Crystal	Space group	Case	Method	Remark	Result
amorphous In-Ga-Zn oxide (In:Ga:Zn = 1:4:1)	-	Ga atom (bonded to 4 O; 3.86 Å from the defect) at interstitial H (charge -1; as H on metal; nearest metals Zn at 1.6 Å, Ga at 1.8 Å, Ga at 2.4 Å, Ga at 2.8 Å and Ga at 2.9 Å)	HSE06 on r2SCAN geometries	such values missed their lab check; a learned potential made the glass; usually not the lowest form at this charge; includes a lasting rearrangement of the glass	⁷¹Ga quadrupole coupling constant (C_Q) -31.9 MHz
the product complex of the gas-phase protolysis Sc(Me-amd)Cp2 + CH3OH → Sc(CH3O)Cp2 + HMe-amd	-	singlet; HMe-amd: N,N'-dimethylacetamidine, Me-amd: N,N'-dimethylacetamidinate	ωB97M-V//ωB97X-D3(BJ)	not checked against measurements	ΔH_298 with respect to the isolated reactants -84.3 kJ mol⁻¹
decomposition of adsorbed Ru(CO)5 to adsorbed Ru(CO)4 and adsorbed CO on Ru(0001) with 10.1 preadsorbed O atoms per nm²	-	1.59 nm² of surface per periodic cell	rev-vdW-DF2	this method missed its lab check on clean surfaces' barriers; an adsorbed state may be short-lived; the top lies below the separated reactants or products	Ea from the adsorbed reactant -0.01 eV
monocation [GaBr2(H2O)4]⁺ in water solution	-	singlet octahedral complex	B3LYP-D4/C-PCM with no outer waters	-	bond length d(Ga-Br) 2.430 angstrom; minimum Ga–O(H2O) bond distance 2.075 angstrom; d_max(Ga–OH2) 2.098 angstrom
tetragonal P42/nmc HfO2 co-doped with Sc on 6.25% of cation sites and H on 3.12% of anion sites	-	σ = 0, single SQS configuration, Hf30Sc2O62H2	DFT-HSE06	the same calculation in r2SCAN+rVV10 missed its lab check; the cell is held, and may deform if free	one third of the trace of the static dielectric tensor at fixed strain 53.6; minimum principal static dielectric constant (clamped, constant strain) 18.2; intermediate principal static κ at fixed strain 60.8; largest principal low-frequency dielectric constant, clamped (fixed strain) 81.7
the aqueous cleavage of the Si-Si bond of SiH2F-SiH3 (a cluster model of silicon) by water (helped by NH3)	-	3 further explicit waters, etchant at 1 mol/L, an alternative to the lowest path found, associative path	ωB97M-V/SMD//B3LYP-D4	this method missed its lab check	ΔG‡ at 25 °C (maximum rise in G from the reactants or any prior minimum) 44.0 kJ mol⁻¹
C	Fd-3m	Rh on C's site, charge 0, spin 1/2, about C3v symmetry, nucleus: C with 3 C at 1.48 to 1.52 Å and 1 Rh at 1.83 Å, 3.09 Å from the atom with the most spin, mean of 3 alike	PBEsol on HSE06 geometries	-	isotropic ¹³C hyperfine coupling constant 0.66 MHz; dipolar part of the ¹³C hyperfine interaction, (A∥ − A_iso)/2 3.02 MHz; local spin population from Voronoi analysis 0.031 electrons
(101) surface of α-cristobalite SiO2 with 4.9 Q³ silanols/nm²	-	band of the bend of OH bonded to Hf and Si (mixed with the Si-O stretch of OH bonded to Si; bend of OH bonded to Si; the higher in wavenumber of 2 such; 2 modes per cell) at the reacting site before the step Hf-O-H* + SiH(NMe2)3 → Hf-O-SiH(NMe2)2* + HNMe2 (earlier: HfCl4 binds at O-H and loses Cl as HCl, then H2O replaces the grafted group's Cl with OH, releasing HCl (three times)), cell covering 1.6 square nanometres	r2SCAN+rVV10	such values missed their lab check in r2SCAN+rVV10	harmonic wavenumber of the lowest mode in the band 996 cm⁻¹; harmonic wave number of the uppermost mode in the band 1015 cm⁻¹; harmonic wavenumber for polarization perpendicular to the surface 996 cm⁻¹; ω_harm (E ∥ surface) 1005 cm⁻¹